GFN1-xTB (tight binding) run on GeSi3 [R-3], +0.5% uniaxial strain along [0001] finished: volume = 21 Å³/atom
PET-OMAD-S (machine-learned potential) run on BeTe [Fm-3m] finished: volume = 19 Å³/atom
r2SCAN+SOC run on Cd₂Pb₂STe₃ [P3m1] finished: volume = 38 Å³/atom
PET-OMAD-S (machine-learned potential) run on Al₅N₂P₃ [R3m], -0.8% strain applied along the [112̄0] axis finished: volume = 16 Å³/atom
MS2 run on KGeP [P3m1] finished: volume = 25 Å³/atom
r2SCAN meta-GGA run on Ga₅BP₆ [Pmm2] finished: volume = 19 Å³/atom
r2SCAN meta-GGA run on Ti₄C₂AsP [P6̄m2] finished: volume = 13 Å³/atom
DFT (PBEsol) run on PdAuZn [I4mm] finished: volume = 15 Å³/atom
AM05 run on CoNi2Ga3 [P4/mmm], at 4 GPa finished: volume = 11 Å³/atom
HSE06 hybrid DFT run on BaSr₂Pb₃Se₅S [P1] finished: volume = 31 Å³/atom
r2SCAN meta-GGA run on Mg2SSe [R-3m] finished: volume = 19 Å³/atom
DFT (PBEsol) run on MgHg₄SeTe₄ [Imm2], at a pressure of 4 GPa finished: volume = 30 Å³/atom